DFT (PBEsol) predicts that a (010) film of Li2PbO3 (about 14 Å thick, with Zr for the outermost Pb) has an electron affinity of 5.04 eV.
DFT (PBEsol) predicts that Pd5 Te1 (C2/m) has an energy of formation of -0.22 eV per atom.
r²SCAN+rVV10 predicts that B4 Co2 Ta1 (Immm) has a density of states within about 0.2 eV of the Fermi level of 0.257 states/eV per atom.
r²SCAN+D3(BJ)-ATM predicts that a Cs_{Rb} center in F4 O2 Rb2 Te1 (I4/m) (1 in every 8 substituted) has a substitution energy of -0.01 eV.